monoclinic gallia, Be_Ga-V_O, in its lowest form at each charge by DD-r2SCAN (remark: not checked against measurements) => lowest principal value of the elastic dipole tensor for q = +1, E_F = E_VBM (positive = expansive) -9.7 eV, elastic dipole P_mid (intermediate eigenvalue, positive for outward expansion of the crystal), charge +1, E_F = VBM -7.1 eV, largest elastic dipole eigenvalue at charge +1, Fermi energy at the valence-band maximum (positive if the lattice expands) 2.0 eV
transition state of the gas-phase protolysis Mo(N(CH3)2)4 + (CH3)2NNH2 → Mo(CH3N(CH3)NH)(N(CH3)2)3 + HN(CH3)2, singlet path by ωB97X-D3(BJ) => length of the breaking Mo–N bond 2.18 Å, Mo–N Mayer BO (bond being broken) 0.56, length of the breaking H–N bond 1.36 Å, H–N Mayer BO (bond being broken) 0.41, incipient Mo–N bond distance 2.30 Å, Mayer bond order (MBO) of the Mo–N bond being formed 0.48
reaction of H3O⁺(aq) with the WO3 model cluster WO2(OH)-OWO2OH that hydrolyzes the W–O bond, 2 further explicit waters, etchant at 1 mol/L, hydrolysis by ωB97M-V/SMD//B3LYP-D4 (remark: this method missed its lab check; in ωB97M-V/SMD it lies below a neighboring minimum, so is no barrier from that side; includes the metal's uptake of water; the metal may hold too few waters; forms with a further bridge, which can be much lower, were left out) => G(TS) − ΣG(isolated reactants) for W–O bond cleavage at 25 °C 15.5 kJ mol⁻¹
pyridine adsorbed on GaAs(110), with one OH on each top Ga and one H on each top As, coverage 0.74 per nm², intact by ωB97M-V//r2SCAN+rVV10 (remark: not checked against measurements; the surface is metastable, as it has a lower form) => adsorbate binding energy E_b (more negative = stronger binding) -0.75 eV
(100) HfF4, ligand transfer F* + TiCl4 → Cl* + TiFCl3, which hands Cl to a top Hf atom (originally bonded to 6 F; already with 2 Cl in place of as many F), 1.52 nm² cell by r2SCAN+rVV10 (remark: other bonds change too; the saddle may be that of another motion) => r(Cl-Hf) at the TS, bond formed 2.38 Å, r(Ti-F) at the TS, bond formed 2.00 Å, r(Ti-Cl) at the TS, bond broken 3.76 Å, lower bound on the imaginary frequency of the transition state 26 cm-1
adsorbate-free Al (111) facet, C atom (in C4F4; bonded to C, and to 3 Al of the surface) of reacted hexafluorobutadiene (split into 2 × F (on Al) and C4F4 (on Al)), coverage 0.91 per nm² by RPBE ΔSCF on r2SCAN+rVV10 geometries (remark: not checked against measurements; other products may be lower) => E_B(C 1s) + Φ(adsorbate-free surface) − E_B(C 1s, C bonded to 2 F and C in C4F6 gas) -9.29 eV
SiF2(OH)(CH3) + NH2OH → CH4 + SiF2(OH)(ONH2) (in water), undissociated molecules at 1 mol/L in pure water, no explicit solvent by ωB97M-V/SMD//B3LYP-D4 (remark: checked against only a few measurements) => reaction free energy at 25 °C -68.9 kJ mol⁻¹, electronic energy of reaction -71.5 kJ mol⁻¹
amorphous Al2O3 with 7.2 F/nm², ligand transfer F* + Zn(C2H5)2 → C2H5* + ZnF(C2H5), which hands C2H5 to a top Al atom (originally bonded to 2 O and 2 F), 1.11 nm² cell by RPBE//r2SCAN+rVV10 (remark: r2SCAN+rVV10 missed its lab check on barriers; one patch of a glass that a learned potential made; the surface is metastable, as it has a lower form) => E_a from the adsorbed state 0.25 eV, transition-state energy relative to the separated reactants 0.64 eV, E_TS − E_products(ads) 0.22 eV
amorphous phase of In-Ga-Zn-O with 4:1:1 cation stoichiometry, O atom (bonded to 4 In; 3.25 Å from the defect) at an O vacancy holding two H (charge 0; as two H on metals; the missing O was bonded to 3 In; nearest metals In at 2.1 Å, In at 2.2 Å, In at 2.2 Å, In at 3.0 Å and In at 3.4 Å) by HSE06 on r2SCAN geometries (remark: such values missed their lab check; a learned potential made the glass) => C_Q(¹⁷O) -3.30 MHz
w-aluminum nitride, point defect Os_Al, charge -1, spin 1, about C3v symmetry, nucleus: N with 4 Al at 1.86 to 1.90 Å, 4.79 Å from the atom with the most spin, mean of 6 alike by hybrid DFT (HSE06) => local p-channel spin population (PAW-sphere projection) 0.004 electrons
4H-silicon carbide, Cl replacing C adjacent to vanadium replacing Si, 4H polytype, charge +3, spin 1/2, on the quasi-cubic site of C and the quasi-cubic site of Si, about Cs symmetry, nucleus: C with 3 Si at 1.86 to 1.87 Å and 1 V at 1.95 Å, 1.95 Å from the atom with the most spin, mean of 2 alike by DD-PBE0 on HSE06 geometries => isotropic ¹³C hyperfine coupling constant -11.7 MHz, axial component b of the carbon-13 hyperfine tensor (A∥ = a + 2b) 3.38 MHz, ∫(ρ↑ − ρ↓) dV over the atom's Voronoi cell 0.015 electrons
rhombohedral yttrium oxyfluoride, point defect Er_Y by DD-RSH-CAM (remark: the carriers may be the host's own; a charge may not be stable; a further charge may be stable) => lower limit of the stable charge states -2 e